First-principles data

| Compound | Space group | Method | Mean velocity of electrons over their first 50 nm at 100 kV/cm [10⁷ cm/s] | Drift velocity of electrons at 100 kV/cm [10⁷ cm/s] |
|---|---|---|---|---|
| stannite CuZn2InSe4 | - | ensemble Monte Carlo (on r2SCAN's valleys corrected by HSE06) | 4.04 | 0.69 |
| Ag2CdGeS4 | Pmn2_1 | ensemble Monte Carlo (on r2SCAN's valleys corrected by HSE06) | 2.53 | 1.24 |
| LiBeP | P4/nmm | ensemble Monte Carlo (on r2SCAN's valleys corrected by HSE06) | 1.60 | 1.70 |
| CuPt-ordered GaAlAs2 | - | ensemble Monte Carlo (on r2SCAN's valleys corrected by HSE06) | 3.20 | 0.99 |
| MgHg2Se2S | Cmc2_1 | ensemble Monte Carlo (on r2SCAN's valleys corrected by HSE06) | 3.29 | 0.96 |
| CaCdSe2 | Pmn2_1 | ensemble Monte Carlo (on r2SCAN's valleys corrected by HSE06) | 1.79 | 1.23 |
| CdZn4Se5 | I-4m2 | ensemble Monte Carlo (on r2SCAN's valleys corrected by HSE06) | 3.45 | 0.85 |
| Cu2MgSiS4 | Pmn21 | ensemble Monte Carlo (on r2SCAN's valleys corrected by HSE06) | 1.26 | 0.91 |